Simulation summary

r²SCAN ΔSCF on r²SCAN+rVV10 geometries run on (-111)-oriented monoclinic HfO2 after surface hydroxylation (2.3 × 10¹⁴ terminal and 2.3 × 10¹⁴ bridging OH groups/cm²), surface O atom (bonded to 3 Hf, and to Si of the adsorbate; 1.4 Å below the adsorbate-free surface's top heavy atom) beside the adsorbed product of the step O-H* + SiH3(NSi2H6) → O-SiH3* + disilazane, coverage 0.76 per nm² (remark: its lab check passed, but had no case like this; the product may have lower forms) finished: E_B(O 1s) (adsorbate-free surface E_vac = 0, calibrated to one experimental line) = 535.80 eV, O 1s binding energy shift relative to the substrate peak = 0.60 eV, initial-state contribution to the substrate-referenced oxygen 1s binding-energy shift = 0.15 eV, final-state contribution to the O 1s core-level shift relative to the substrate peak = 0.45 eV
PBEsol ΔSCF on r²SCAN+rVV10 geometries run on hydroxylated wurtzite ZnO(0001), with 5.6 bridging OH per nm², surface O atom (bonded to 2 H and Zn; donating an H bond to O; 0.6 Å above the adsorbate-free surface's top heavy atom) beside reacted TaCl5 (split into Cl4Ta (on O and Zn) and Cl (on Zn)), coverage 0.92 per nm² (remark: its lab check passed, but had no case like this; the slab has an unscreened polarization field; the slab's own field lowers the top's lines by roughly 0.2 eV against the substrate's; other products may be lower) finished: E_B(O 1s) (adsorbate-free surface E_vac = 0, calibrated to one experimental line) = 536.76 eV, O 1s binding energy shift relative to the substrate peak = 3.24 eV
r²SCAN ΔSCF on r²SCAN+rVV10 geometries run on pristine (-111) facet of m-ZrO2, O atom (bonded to O and 2 Zr of the surface) of adsorbed atomic O, coverage 0.75 per nm² (remark: its lab check passed, but had no case like this; less sure, as electrons probably drifted into a level that the hole pulls down) finished: E_B(O 1s) (adsorbate-free surface E_vac = 0, calibrated to one experimental line) = 537.50 eV, O 1s binding energy shift relative to the substrate peak = 2.35 eV, final-state contribution to the O 1s core-level shift relative to the substrate peak = 0.36 eV
r²SCAN ΔSCF on r²SCAN+rVV10 geometries run on α-cristobalite SiO2(101) surface with 2.4 OSi(CH3)3 and 2.4 OH groups per nm², O atom (in a molecule with no bond to the surface; bonded to H and P; donating an H bond to O; one of 2 alike) of intact adsorbed BuPO3H2, coverage 0.61 per nm² (remark: its lab check passed, but had no case like this; one of several forms of this termination) finished: E_B(O 1s) (adsorbate-free surface E_vac = 0, calibrated to one experimental line) = 537.79 eV, O 1s binding energy shift relative to the substrate peak = 0.52 eV, initial-state contribution to the substrate-referenced oxygen 1s binding-energy shift = 0.31 eV, final-state contribution to the O 1s core-level shift relative to the substrate peak = 0.21 eV
HSE06 ΔSCF on r²SCAN+rVV10 geometries run on bare amorphous Al2O3, O atom (bonded to H and C, and to Al of the surface) of intact adsorbed MeOH, coverage 0.90 per nm² (remark: one small patch, and a learned potential made the glass; at best metastable, as a reacted form is lower) finished: E_B(O 1s) (adsorbate-free surface E_vac = 0, calibrated to one experimental line) = 541.04 eV, O 1s binding energy shift relative to the substrate peak = 4.22 eV
PBEsol ΔSCF on r²SCAN+rVV10 geometries run on hydroxylated hexagonal La2O3(0001) (10.0 OH/nm²), surface O atom (bonded to H and 2 La, and to Al of the adsorbate; donating an H bond to O; 0.1 Å above the adsorbate-free surface's top heavy atom) beside the adsorbed product of the step O-AlMe(OiPr)* + H2O → O-Al(OH)(OiPr)* + CH4 (earlier: AlMe2(OiPr) monomer binds at O-H and loses Me as CH4), coverage 0.83 per nm² (remark: its lab check passed, but had no case like this; one of several forms of this termination; the surface is metastable, as it has a lower form; the product may have lower forms; a little less sure, as it converged slowly) finished: E_B(O 1s) (adsorbate-free surface E_vac = 0, calibrated to one experimental line) = 535.28 eV
HSE06 ΔSCF on r²SCAN+rVV10 geometries run on anatase TiO2(001) hydroxylated to 4.7 terminal OH groups/nm², O atom (in C6H18N3O3Ti; bonded to O and C, and to Ti of the surface) of the adsorbed product of the step O-Ti(NMe2)3* + O3 → O-Ti(NMe2)2(NMeCH2-OOOH)* (earlier: Ti(NMe2)4 binds at O-H and loses NMe2 as HNMe2), coverage 0.78 per nm² (remark: its lab check passed, but had no case like this; the real surface's full reconstruction is left out; the product may have lower forms; less sure, as electrons probably drifted into a level that the hole pulls down) finished: E_B(O 1s) (adsorbate-free surface E_vac = 0, calibrated to one experimental line) = 538.87 eV, O 1s binding energy shift relative to the substrate peak = 3.11 eV